DFT results

According to r2SCAN+rVV10, a top Y atom (originally bonded to 8 F) carrying 1 acac (the surface has 1 F fewer) on YF3(010) (1.66 nm² cell) has an Y Bader charge of 2.41 e, an overall QTAIM (Bader) charge of the ligands of -0.72 e, an outward shift of the Y atom of -0.05 Å, a shortest surface bond of the Y atom of 2.23 Å and a number of unbroken bonds between the Y atom and the surface of 7.
According to r2SCAN+rVV10, a top Y atom (originally bonded to 3 O and 3 F) carrying 3 CH3 (the surface has 3 F fewer) on fluorinated bixbyite Y2O3(111), with 3.1 F per nm² (1.94 nm² cell) (remark: a state may be metastable) has an Y Bader charge of 2.15 e, an overall QTAIM (Bader) charge of the ligands of -2.25 e, an outward shift of the Y atom of 0.03 Å, a shortest surface bond of the Y atom of 2.18 Å and a number of unbroken bonds between the Y atom and the surface of 3.